Computed values

## Si(OSiH3)2Cl-OSiH3 (SiO2 cluster model) + H2O at TS1 of aqueous Si-O bond cleavage, 3 further explicit waters, in pure water, associative path; at this point: Si-O forms
ωB97M-V/SMD//B3LYP-D4 results
Wiberg bond order (WBO) of the silicon–oxygen bond to the leaving group: 0.72
intrinsic atomic orbital (IAO) charge on the Si center: 1.76 e
leaving-oxygen IAO charge: -1.00 e
Wiberg index of the developing Si···O bond: 0.18

## the second intermediate in the aqueous cleavage of the Si-O bond of Si(NH2)3-OSiH3 (a cluster model of silicon oxynitride) by HF2⁻, 3 further explicit waters, etchant at 1 mol/L, associative path; at this point: adduct
ωB97M-V/SMD//B3LYP-D4 results
Wiberg bond order (WBO) of the silicon–oxygen bond to the leaving group: 0.52
intrinsic atomic orbital (IAO) charge on the Si center: 1.79 e
leaving-oxygen IAO charge: -1.05 e
Si-F Wiberg bond order (new bond): 0.44

## Si(OH)2F-OH in an aqueous medium, unreacted, with the bond to be attacked shown as a dash
ωB97M-V/SMD//B3LYP-D4 results
Wiberg bond order (WBO) of the silicon–oxygen bond to the leaving group: 0.77
intrinsic atomic orbital (IAO) charge on the Si center: 2.03 e
leaving-oxygen IAO charge: -0.91 e
energy of the highest occupied molecular orbital: -11.903 eV
E(LUMO) (may correspond to a diffuse state): 0.567 eV

## the first transition state in the aqueous cleavage of the Si-O bond of Si(OH)2-O in the ring Si(OH)2O(SiH2O) (a cluster model of strained SiO2) by water (helped by H3PO4), 3 further explicit waters, etchant at 1 mol/L, associative path; at this point: Si-O forms
ωB97M-V/SMD//B3LYP-D4 results
Wiberg bond order (WBO) of the silicon–oxygen bond to the leaving group: 0.65
intrinsic atomic orbital (IAO) charge on the Si center: 1.89 e
leaving-oxygen IAO charge: -1.01 e
Wiberg index of the developing Si···O bond: 0.18

## the intermediate in the aqueous cleavage of the Si-O bond of SiH3-OH by F⁻, 3 further explicit waters, etchant at 1 mol/L, associative path; at this point: adduct
ωB97M-V/SMD//B3LYP-D4 results
Wiberg bond order (WBO) of the silicon–oxygen bond to the leaving group: 0.47
intrinsic atomic orbital (IAO) charge on the Si center: 1.07 e
leaving-oxygen IAO charge: -0.87 e
Si-F Wiberg bond order (new bond): 0.41

## fourth transition state in the aqueous cleavage of the Si-O bond of Si(OSiH3)2F-OSiH3 (a cluster model of SiO2) by water (helped by NH4⁺), 3 further explicit waters, etchant at 1 mol/L, associative path; at this point: Si-O breaks
ωB97M-V/SMD//B3LYP-D4 results
Wiberg bond order (WBO) of the silicon–oxygen bond to the leaving group: 0.21
intrinsic atomic orbital (IAO) charge on the Si center: 1.94 e
leaving-oxygen IAO charge: -0.87 e

## the second transition state in the aqueous cleavage of the Si-O bond of Si(OH)3-OAs(OH)2 (a cluster model of arsenic-doped oxide) by OH⁻, 3 further explicit waters, etchant at 1 mol/L, associative path; at this point: Si-O breaks
ωB97M-V/SMD//B3LYP-D4 results
Wiberg bond order (WBO) of the silicon–oxygen bond to the leaving group: 0.28
intrinsic atomic orbital (IAO) charge on the Si center: 1.86 e
leaving-oxygen IAO charge: -0.97 e

## fourth intermediate in the aqueous cleavage of the Si-O bond of SiF3-OSiH3 (a cluster model of SiO2) by water (helped by F⁻), 3 further explicit waters, etchant at 1 mol/L, associative path; at this point: adduct
ωB97M-V/SMD//B3LYP-D4 results
Wiberg bond order (WBO) of the silicon–oxygen bond to the leaving group: 0.67
intrinsic atomic orbital (IAO) charge on the Si center: 2.00 e
leaving-oxygen IAO charge: -1.02 e